First-principles data

r2SCAN+rVV10 with HSE06 band edges predicts that a missing zinc atom in Zn2CdTe3 (Cc) (4a position (0.0, 0.25, 0.5), optimal growth conditions for forming this defect) has an E_form (EF at midgap) of 0.51 eV.
r2SCAN with HSE06 band edges gives oxygen-site nitrogen in Li3NaSiO4 (I41/a) (16f position, fractional coordinates 0.05, 0.42, 0.7, synthesis conditions most favouring the defect) an E_form (EF at midgap) of 1.83 eV.
r2SCAN with HSE06 band edges predicts that antisite gallium on the aluminum sublattice in ordered Ga0.125Al0.875N (Cm) (2a position (0.09, 0, 0.67), optimal growth conditions for forming this defect) has an E_form (EF at midgap) of 0.08 eV.
r2SCAN+rVV10 with HSE06 band edges gives a missing molybdenum atom in P-MoCu2S4 (at the chemical potential limit most favorable to the defect) an E_form (EF at midgap) of 1.95 eV.
r2SCAN with HSE06 band edges gives a hydrogen interstitial defect in MoCu2O4 (Fddd) (at the chemical potential limit most favorable to the defect) an E_form (EF at midgap) of 1.39 eV.
r2SCAN with HSE06 band edges gives sulfur-site fluorine in ordered CaSe0.2S0.8 (C2/m) (Wyckoff position 4i (0.4, 0, 0.1), at the chemical potential limit that most favours the defect) an E_form (EF at midgap) of -0.33 eV.
r2SCAN with HSE06 band edges gives arsenic-site phosphorus in LaAs2 (Cc) (4a position (0.32, 0.37, 0.97), optimal growth conditions for forming this defect) an E_form (EF at midgap) of 0.09 eV.
r2SCAN with HSE06 band edges gives Zn on Al's site in CuZn2AlS4 (I-42m) (in the growth that favours it most) (remark: further charges may be stable) an E_form (EF at midgap) of -0.16 eV.